DFT results

Sn5S2SeTe2 [R-3m] was studied in optPBE-vdW, where its heat of formation equals -0.43 eV atom⁻¹.